First-principles data

With DFT-r2SCAN, we obtain for an isolated sheet of AsNbSe4 (remark: doubtful) an electron affinity of 5.29 eV.